First-principles data

Q: What does DFT (r2SCAN) give for an extra Sb atom in amorphous sp²-bonded BN (charge 0, mean over cells) (remark: the glass is a bond-switching model; the guest binds to a flaw of the glass in some cells)?
A: The Bader charge of Sb at the start of migration is 0.65 e, the total spin moment at the initial state (IS) of the hop is 1 Bohr magnetons, the nearest-neighbor distance of Sb in the initial state of migration is 2.16 Å and the glass strain energy at the initial minimum of the migration path is 0.14 eV.

Task: estimate the DFT (r2SCAN) result for Sb migration by the vacancy mechanism in NiSi2 (space group Fm-3m) (on Si's site, paired with a vacancy of Si).
Answer: Bader charge on Sb at the saddle point 0.33 e, magnetic moment of Sb at the transition state 0 Bohr magnetons, relaxation volume ΔV$_{rel}$ at the transition state 6.0 Å³, minimum Sb-Ni distance at the transition state 2.42 Å and minimum Sb-Si distance at the transition state 2.80 Å

Task: estimate the DFT (r2SCAN) result for Sb migration by the vacancy mechanism in TiN (space group Fm-3m) (on N's site, paired with a vacancy of N).
Answer: Bader charge on Sb in the most stable configuration -0.99 e, μ(Sb) in the lowest-energy state 0 Bohr magnetons, relaxation volume in the lowest-energy state 22.6 Å³, shortest Sb-Ti distance in the lowest-energy state 2.37 Å and shortest Sb-N distance in the lowest-energy state 2.94 Å